Computed values

Formula, Case, Functional, Remark, Result
"SiO₂(101) (α-cristobalite, 4.9 single silanols/nm²)", "reaction O-Si(SiCl3)Cl2* + OH → O-Si(SiCl3)Cl(OH)* + Cl (ligand's substitution by a radical; following O-H* + Si2Cl6 → O-Si(SiCl3)Cl2* + HCl; the grafted Si is bonded to one O of the surface; SiCl3 = trichlorosilyl), 1.63 nm² cell", HSE06-D3(BJ)//r2SCAN+rVV10, -, calculated thin-slab band gap including surface states before the reaction 6.80 eV; top of the slab's occupied states referenced to vacuum before the step -8.32 eV; slab LUMO energy relative to vacuum before the reaction step -1.52 eV; calculated band gap Eg of the thin slab with surface states at the transition-state geometry 3.07 eV; calculated thin-slab Eg including surface states after reaction and desorption of any gaseous byproduct 6.81 eV; top of the slab's occupied states referenced to vacuum after the step once any gaseous product has left -8.07 eV
"chlorinated α-Al2O3(0001), with 5.1 terminal Cl and 5.1 bridging OH per nm²", "etch step *AlCl + *OH + HF(g) → *AlCl-F + H2O(g) (HF turning OH into H2O), 1.37 nm² cell", HSE06-D3(BJ)//r2SCAN+rVV10, -, "calculated band gap of the thin slab before the reaction step, including surface states 6.88 eV; highest occupied orbital energy of the initial slab on the absolute vacuum scale -9.46 eV; lowest unoccupied level of the slab relative to the vacuum level before reaction -2.58 eV; calculated Eg (thin slab with surface states, after the step, any gaseous product desorbed) 6.84 eV; position of the slab's highest occupied electronic level after the step and loss of any gaseous product (vacuum level set to zero) -9.47 eV; lowest unoccupied energy level of the slab relative to vacuum after the reaction step and removal of any gaseous product -2.64 eV"
otherwise hydrogen-terminated diamond (110), "reaction BH2* → BH* + H* (decomposition of an adsorbed fragment; the group's H moves to a surface C atom that is bonded to its site) at two bonded surface atoms (C-BH2 and bare C), 1.07 nm² cell", HSE06-D3(BJ)//r2SCAN+rVV10, "its k-points omit Γ, so the gap may be too wide; other bonds change too; the surface rearranged as it relaxed", calculated band gap Eg of the thin slab with surface states at the transition-state geometry 2.49 eV
F/Si(100)-(2×1) with F-Si-Si-F dimers, "etch step (*Si)2(*SiF)SiF → the surface without it + SiF2(g) (SiF2 leaving, with its neighbour's F; biaxially strained by -2%), 1.14 nm² cell", HSE06-D3(BJ)//r2SCAN+rVV10, "its k-points omit Γ, so the gap may be too wide", "calculated band gap of the thin slab before the reaction step, including surface states 1.87 eV; highest occupied orbital energy of the initial slab on the absolute vacuum scale -6.96 eV; lowest unoccupied level of the slab relative to the vacuum level before reaction -5.09 eV"